| compound | symmetry | theory | resistivity times mean free path along worst axis [×10⁻¹⁶ Ω m²] |
|---|---|---|---|
| Ti2Mo2C3 | C2/m | r²SCAN | 22.7 |